Calculated properties

## wolframite-type scandium tantalate, element: O
HSE06, with a core hole results
maximum O 1s XPS binding-energy difference ΔBE between sites (HSE06): 0.04 eV